Computed values

Sn4SSe2Te (space group Cmmm, no. 65) by PET-OMat-S (machine-learned potential) -> bulk modulus B 45 GPa
GeSbSe3 (space group R-3, no. 148), +0.5% uniaxial strain along [1-100] by PET-OMat-S+D3(BJ) (machine-learned potential) -> volume per atom 26 Å³ per atom
ZnLiSBr (space group P3m1, no. 156), on the lattice of LiCdSBr by PBEsol+U -> theoretical lowest direct band-gap energy E_dir 1.793 eV
antiperovskite MgCo3C by LDA (VWN) -> DOS near EF (about ±0.2 eV) 0.866 states/eV per atom, spin polarization ratio near the Fermi energy -37.18 %, max. atomic spin moment ms 0.334 Bohr magnetons
SnHgS (space group P21/m, no. 11) by MN15-L -> theoretical bandgap energy 0.0 eV
WSeTe (space group Pm, no. 6) by optB88-vdW -> volume per atom 25 Å³ per atom
VNbO5 (space group P4/nmm, no. 129) by r²SCAN (remark: doubtful) -> hole eff. mass (directional harmonic avg.) 2.050 m₀
GaPd2La (space group P63/mmc, no. 194) by mBEEF -> DOS near EF (about ±0.2 eV) 0.493 states/eV per atom
In2Ga2PSb3 (space group Cm), at 3 GPa by HSE06 -> theoretical lowest direct band-gap energy E_dir 0.918 eV
Cu2Nb (space group P6/mmm, no. 191) by MACE-MPA-0 (machine-learned potential) (remark: without LO-TO splitting) -> highest optical phonon frequency at Γ 226 1/cm
AgNO3 (space group R-3c), +1.5% shear strain between [0001] and [11-20] by PBEsol+D3(BJ) -> theoretical lowest direct band-gap energy E_dir 1.836 eV
AlSbO3 (space group R3m, no. 160) by HSE06 -> theoretical lowest direct band-gap energy E_dir 4.260 eV
Ir2Si (space group P-62m, no. 189) by PBEsol+SOC -> DOS near EF (about ±0.2 eV) 0.860 states/eV per atom
NbTaZr2Ge2 (space group Immm, no. 71), +3% biaxial strain in the (001) plane, other dimensions held by r²SCAN -> DOS near EF (about ±0.2 eV) 0.480 states/eV per atom, total energy per atom referenced to zero strain 35.69 meV atom⁻¹, mean in-plane stress (negative in compression) 9.468 GPa
SnSrTe2 (space group R-3m, no. 166) by PET-MAD-S 1.6 (machine-learned potential) (remark: without LO-TO splitting) -> highest optical phonon frequency at Γ 137 1/cm
rock-salt baria by LC-ωPBE -> theoretical bandgap energy 8.5 eV [experimental value: band gap = 3.8 eV (cubic, 300 K)]